Computed values

Within r2SCAN+rVV10, tetragonal ordered Al₂Ge₀.₅Si₀.₅Te (space group I4̄) is found to have a bulk modulus K of 59 GPa.
trigonal TaLuRa₂O₆ (space group P3̄m1) was studied in PBE0, where its optical permittivity ε_opt equals 4.01, its lowest optical phonon frequency ω_opt(Γ) equals 12 cm^-1 and its highest zone-centre phonon wavenumber with the longitudinal-optical (LO) correction equals 845 cm^-1.